| crystal | symmetry | case | theory | remark | result |
|---|---|---|---|---|---|
| S on Si's site with added H near the interface of SiO2 on Si(001) | - | 4.0 Å into the Si from interface 1 | HSE06 | one site in one model | net spin moment, q = 0 1 μB; largest Hirshfeld-projected spin on any one atom, an Si atom, charge state 0 0.31 μB |
| gas-phase dissociation SbCl2(NEtMe)⁻ → SbCl2⁻ + NEtMe | - | - | ωB97M-V//ωB97X-D3(BJ) | not checked against measurements; a ground state's spin is unsure | 0 K dissociation energy 1.95 eV |
| reaction Sc(cyclo[C(CH2)CHCHCHCH])* → Sc* + cyclo[C(CH2)CHCHCHCH]* on Sc/Si-terminated ScSi(010) (axes c < a < b) | - | - | r2SCAN+rVV10//rev-vdW-DF2 | the same calculation in rev-vdW-DF2 missed its lab check | activation energy from the adsorbed reactant 1.81 eV |
| zinc-blende GaP | F-43m | N on P's site next to Te on P's site, charge +1, Cs symmetry, local vibrational mode: the 2nd highest of 3 | r²SCAN | - | harmonic wavenumber shift Δν for ¹⁵N-for-¹⁴N substitution at the defect's nitrogen atom -14.3 1/cm |
| α-cristobalite SiO2(101) with 4.9 single silanols per nm² | - | reaction Zr-O-H* + Ti(OMe)4 → Zr-O-Ti(OMe)3* + MeOH (next cycle's ligand exchange; following O-H* + ZrCl4 → O-ZrCl3* + HCl and then O-ZrCl3* + H2O → O-ZrCl2(OH)* + HCl and then O-ZrCl2(OH)* + H2O → O-ZrCl(OH)2* + HCl and then O-ZrCl(OH)2* + H2O → O-Zr(OH)3* + HCl; the grafted Zr is bonded to one O and one OH of the surface), 1.63 nm² cell | transition-state theory on rev-vdW-DF2//r2SCAN+rVV10 | r2SCAN+rVV10 missed its lab check on barriers; the products lie above the transition state | log10 of the first-order rate constant in s⁻¹ for barrier crossing from the adsorbed state at 100 °C 4.0; log10 of the first-order rate constant in s⁻¹ for barrier crossing from the adsorbed state at 200 °C 5.9; log10 of the first-order rate constant in s⁻¹ for barrier crossing from the adsorbed state at 300 °C 7.2; log10 of the first-order rate constant in s⁻¹ for barrier crossing from the adsorbed state at 400 °C 8.1 |
| elemental silicon | Fd-3m | substitutional Bi on the Si site at the 90° Shockley partial dislocation, Burgers vector 1/6⟨112⟩, line along ⟨110⟩, glide plane (111), core structure: glide set, with the single-period reconstruction, one defect per 15.4 Å of line | HSE06 on r2SCAN geometries | the same calculation in r2SCAN missed its lab check | dislocation binding energy of the defect with charge +1, positive if attractive 0.45 eV |
| monoclinic zirconium(IV) oxide | - | (La_Zr + La_Zr) complex, charge -1, spin 1/2, about C1 symmetry, nucleus: Zr with 7 O at 2.07 to 2.20 Å, 2.18 Å from the atom with the most spin | r2SCAN on HSE06 geometries | this charge is never the stable one; the isotropic part is numerically unsure by about 3 MHz; the isotropic part lacks core polarization; in a test radical the isotropic part was over 25% off the all-electron value | ⁹¹Zr isotropic hyperfine coupling constant 10.9 MHz |
| pristine surface of amorphous Al2O3 | - | C atom (in C2H6In; bonded to 3 H and In; one of 2 alike) of reacted InMe3 (split into C2H6In (on O) and CH3 (on Al)), adsorption density 0.90 nm⁻² | PBEsol ΔSCF on r2SCAN+rVV10 geometries | not checked against measurements; one small patch, and a learned potential made the glass; other products may be lower | EB(C 1s) − EB(C 1s, C bonded to 3 H and In in gas-phase InMe3) -0.03 eV |
| β-phase Si3N4 (10-10) surface with areal densities of 4.5 NH2/nm² and 4.5 NH/nm² | - | band of the antisymmetric N-H stretch of hydrogen-bonded NH2 bonded to Si (6 modes per cell) at the reacting site before the step N-H* + HfCl4 → N-HfCl3* + HCl, supercell cross-section 1.3 nm² | PBEsol | not checked against measurements | IR intensity per cell with the field normal to the surface 3.2 km/mol |
| monoclinic P21/c Hf0.25Zr0.75O2 with 6.25% cation-site Al doping and 1.56% of O sites vacant for charge compensation | - | stress-free, Zr23Hf7Al2O63 SQS supercell, one configuration | LDA | - | average low-frequency dielectric constant at constant strain 18.5; smallest principal component of the clamped static dielectric tensor 15.5; intermediate principal low-frequency dielectric constant at constant strain, ionic plus electronic 19.1; largest principal static dielectric constant at fixed strain 20.9 |
| Zr-doped layered hexagonal AlN with charge-compensating cation vacancies (Zr on 6.25%, vacancies on 2.08% of cation sites), layers held flat | - | wz (0001) in-plane lattice, ε∥ = -1%, 1 SQS, Al44Zr3N48 | HSE06 on r2SCAN+rVV10 geometries | this method missed its lab check | calculated energy band gap (counting any defect levels) 3.58 eV |
| NbN | Fm-3m | in uniaxial strain normal to (100), lateral lattice held | r²SCAN | in r2SCAN the structure is unstable, or nearly so, even before it's strained | true stress σ at a tensile strain of 18% 34.1 GPa |
| wurtzite GaN | P63mc | Fe on Ga's site next to interstitial N, charge 0, Cs symmetry, local vibrational mode: the 3rd highest of 4, in a phonon gap | r²SCAN | its lab check passed, but had no case like this | harmonic wavenumber shift Δν for ¹⁵N-for-¹⁴N substitution at the defect's nitrogen atom -4.3 1/cm; ¹⁴N → ¹⁵N isotope shift of the harmonic frequency for an N atom 1.32 Å from the defect N atom -7.0 1/cm |
| sphalerite (zinc monosulfide) | - | Mn_Zn, lowest formation energy configuration for each q | HSE06 | not checked against measurements | V_rel (q = 0) 4.7 Å3; biaxial strain coefficient of the formation energy, (001) plane, tensile strain positive, charge state q = 0 -18 meV/%; slope of defect formation energy vs. axial tensile strain, uniaxial stress in the [110] direction, q = 0 -9 meV/% |
| monoclinic hafnium(IV) oxide | P2_1/c | (W_Hf + Zr_Hf) complex, q = +2 | r²SCAN | - | Bader effective charge of an individual O atom at a distance of 1.2 Å from the defect center -1.15 e; Bader effective charge of an individual O atom at a distance of 1.3 Å from the defect center -1.29 e; Bader effective charge of an individual O atom at a distance of 2.5 Å from the defect center -1.29 e; Bader effective charge of an individual O atom at a distance of 2.6 Å from the defect center -1.25 e; Bader effective charge of an individual O atom at a distance of 2.7 Å from the defect center -1.35 e; Bader effective charge of an individual O atom at a distance of 2.8 Å from the defect center -1.26 e |
| CH3OH(ads) → CH2OH(ads) + H(ads) on acetylacetonate-covered Ru(10-15) (1.8 ligands/nm²) | - | 1.69 nm² cell, acac: acetylacetonate | RPBE//rev-vdW-DF2 | any barrier to entering the layer is left out | ETS relative to the gas-phase reactant 0.54 eV |
| the aqueous cleavage of the Ge-O bond of Ge(OH)3-OGe(OH)3 (a cluster model of GeO2) by HF2⁻ | - | 4 further explicit waters, etchant at 1 mol/L, associative path | PBE0-D3(BJ)/SMD//B3LYP-D4 | this method missed its lab check; the change with temperature is unreliable | log10(k_Eyring/s⁻¹) per bond at 80 °C with 1 mol/L etchant 8.0 |
| AlAs (F-43m) with Se on 3.12% of the As sites (6.8×10²⁰ cm⁻³) | - | periodic array of neutral dopants, at the undoped r2SCAN lattice, no spin-orbit coupling | LAK on r2SCAN geometries | the same calculation in HSE06 missed its lab check | calculated energy gap change due to doping, between the band edges of host character 0.019 eV |
| p(2×2) buckled-dimer model of the bare Si0.5Ge0.5(100) surface | - | one impact of a neutral 50 eV Ar atom, 0° off-normal, 0 K slab, initial line of flight 0.80 Å from Ge in the top layer and 1.81 Å from Ge at z = 1.5 Å, depth z positive into the slab from the outermost host atom | r2SCAN molecular dynamics | one trajectory, not a mean | kinetic energy (KE) of the bombarding particle after 0.8 fs 49.99 eV; kinetic energy (KE) of the bombarding particle after 5 fs 49.86 eV; kinetic energy (KE) of the bombarding particle after 9.2 fs 49.13 eV; kinetic energy (KE) of the bombarding particle after 13.5 fs 46.07 eV; kinetic energy (KE) of the bombarding particle after 18 fs 33.09 eV; kinetic energy (KE) of the bombarding particle after 20.2 fs 22.53 eV |
| a-InGaZnO4 (cooling rate 3 K/ps) | - | Ga atom (bonded to 4 O; 3.71 Å from the defect) at an O vacancy (charge +2; the missing O was bonded to 2 Ga and 2 Zn; nearest metals Ga at 2.1 Å, Zn at 2.2 Å, Zn at 2.3 Å, Ga at 2.4 Å and In at 3.4 Å) | r²SCAN | not checked against measurements; a learned potential made the glass; without the cell's charged background, about 0.2 eV higher per unit of positive charge; with the core hole its sign may differ | initial-state Ga 1s core-level shift (CLS) from the mean Ga binding energy in the defect-free film 0.39 eV; Ga 1s binding energy shift without final-state effects, relative to the same atom in the absence of the defect 0.25 eV |
| H_i in a-In-Ga-Mg-O (In:Ga:Mg = 1:1:1) | - | charge state -1, OH group bound to Mg (1.96 Å) and In (2.08 Å) through O, H···O distance to the next O 1.78 Å | r²SCAN | a learned potential made the glass; this method's wavenumbers just missed their lab check | harmonic wavenumber of the O–H stretching mode 3288 1/cm; d_O-H 0.986 Å; Bader charge of H 0.59 e |
| 4H-carborundum | - | pair made of C-site F and Si-site vanadium, 4H polytype, charge +3, spin 1/2, on the quasi-cubic site of C and the quasi-cubic site of Si, about C1 symmetry, nucleus: C with 3 Si at 1.86 to 1.92 Å and 1 V at 1.89 Å, 1.89 Å from the atom with the most spin | DD-PBE0 on HSE06 geometries | - | ¹³C isotropic hyperfine parameter a_iso -14.6 MHz; anisotropic ¹³C HFC A_aniso (A∥ = A_iso + 2A_aniso) -1.30 MHz; N↑ − N↓ in the atom's Voronoi cell -0.032 electrons |
| a-In–Ga–Zn–O with cation ratio In:Ga:Zn = 10:1:1 | - | In atom (bonded to 5 O at 2.05 to 2.24 Å), defect-free, melt-quenched sample 6 | LAK on r2SCAN geometries | such values missed their lab check, which had only other elements; a learned potential made the glass | quadrupole coupling constant C_Q of ¹¹⁵In -133 MHz |
| CH at the Se site of a free-standing CdI2-type (1T) ZrSe2 monolayer | - | - | rev-vdW-DF2 | a shallow level, mostly set by the cell's size; depends on the cell's size; one charge is never the lowest in HSE06 (negative U); such values missed their lab check | E(0/-) - E_VBM 0.15 eV; E_CBM - E(0/-) 0.31 eV; Fermi-level position of the 0/-1 charge-state transition, with the vacuum level as zero -5.61 eV |
| isolated slab with 2 metal-atom layers built from bulk antipolar Pbca Hf0.5Zr0.5O2 in the (001) orientation | - | clean slab, Hf and Zr on alternating planes, indexed to a 10.0 × 5.2 × 5.1 Å bulk cell | r2SCAN+rVV10 | not checked against measurements; the film left that phase as it relaxed, and what it became depends on the search | layer-averaged cation Bader charge (cation layer 1 from the surface, mean of top and bottom) 2.58 e |
| the aqueous oxidation of the Si-H bond of Si(SiH3)2(OH)-H (a cluster model of silicon) by ClO⁻ | - | 3 further explicit waters, etchant at 1 mol/L, multistep oxidation | r2SCAN-D4/SMD//B3LYP-D4 | this method missed its lab check | free energy of the pre-reaction complex with respect to the isolated reactants at 25 °C 12.0 kJ mol⁻¹; free energy of the Si–O bond-forming transition state TS1 relative to the isolated reactants at 25 °C 32.4 kJ mol⁻¹; Gibbs free energy change for forming the intermediate adduct from the separated reactants at 25 °C 22.4 kJ mol⁻¹; Gibbs energy of the second transition state relative to the separated reactants, H–O forms, Si–H breaks and O–Cl breaks, 25 °C 28.5 kJ mol⁻¹; ΔG of the product complex vs. separated reactants (25 °C) -403.5 kJ mol⁻¹ |
| clean InAs(001)-β2(2×4) | - | reaction AsH2C(CH3)3(g) → AsHC(CH3)3* + H* (dissociative adsorption) at the two atoms of one dimer (bare As and bare As), the dimer is a top one, 2.96 nm² cell | r2SCAN+rVV10 | the adsorbed state is at another site | ZPE correction to the activation barrier, relative to the adsorbed state -0.10 eV; ZPE(adsorbed state before reaction) − ZPE(separated reactants) 0.01 eV |
| fluorinated β-Ga2O3(010) with 11.6 F/nm² | - | ligand transfer F* + B(OCH3)3 → OCH3* + BF(OCH3)2, which hands OCH3 to a top Ga atom (originally bonded to 3 F and 2 O), 1.37 nm^2 surface supercell | ωB97M-V//r2SCAN+rVV10 | not checked against measurements; the surface is metastable, as it has a lower form | adsorption energy before reaction (negative if bound) -2.07 eV; reaction energy ΔE = E(separated products) − E(separated reactants) -0.16 eV; reaction energy to the adsorbed products, referenced to the separated reactants, excluding desorption -0.50 eV; reaction energy of the product desorption step 0.34 eV; E_rxn for the most stable form of the surface found, isolated reactants to isolated products -0.36 eV |
| cubic yttrium sesquioxide | Ia-3 | (Al_Y + Ca_Y) complex, charge 0, spin 1/2, on the Y site with 6 O at a mean 2.28 Å and the Y site with 6 O at a mean 2.28 Å, about C1 symmetry, nucleus: Ca with 6 O at 2.33 to 2.55 Å, part of the defect, 2.37 Å from the atom with the most spin | r2SCAN on HSE06 geometries | a lower, rearranged state exists | CQ(⁴³Ca) -4.26 MHz; N↑ − N↓ in the atom's Voronoi cell -0.004 electrons |
| bare Cu2O(111) surface | - | surface O atom (bonded to H and 3 Cu; 0.1 Å below the adsorbate-free surface's top heavy atom) beside reacted HF (split into F (on Cu) and H (on O)), adsorption density 0.81 nm⁻² | r2SCAN ΔSCF on r2SCAN+rVV10 geometries | its lab check passed, but had no case like this; another termination may be more stable; the surface is metastable, as it has a lower form; includes a rearrangement of the slab; other products may be lower | BE(O 1s) relative to E_vac of the surface prior to adsorption (single-line experimental calibration) 537.92 eV; EB(O 1s) − EB(substrate O 1s) 2.19 eV; O 1s core-level shift excluding final-state screening, relative to the same line of the substrate 1.00 eV; relaxation contribution to the O 1s chemical shift with respect to the substrate peak 1.19 eV |
| gaseous YH(OEt)2 | - | name: diethoxohydridoyttrium | G0W0@ωB97X-D3(BJ)//ωB97X-D3(BJ) | not checked against measurements | binding energy of occupied level 7, counted from the highest, with levels of like energy grouped 15.2 eV; binding energy of occupied level 8, counted from the highest, with levels of like energy grouped 15.6 eV; binding energy of occupied level 9, counted from the highest, with levels of like energy grouped 15.9 eV; binding energy of occupied level 10, counted from the highest, with levels of like energy grouped 20.0 eV; binding energy of occupied level 11, counted from the highest, with levels of like energy grouped 23.7 eV; binding energy of occupied level 12, counted from the highest, with levels of like energy grouped 29.2 eV |
| bare GaAs(110) surface | - | surface As atom (bonded to 3 Ga, and to Mg of the adsorbate; 0.2 Å below the adsorbate-free surface's top heavy atom) beside intact adsorbed MgCp2, adsorption density 0.74 nm⁻² | r2SCAN ΔSCF on r2SCAN+rVV10 geometries | its lab check passed, but had no case like this; partly dissociated, with a bond stretched by over 18%; its calibration, in a metal, may not carry over | BE(As 3d5/2) relative to E_vac of the surface prior to adsorption (single-line experimental calibration) 45.51 eV |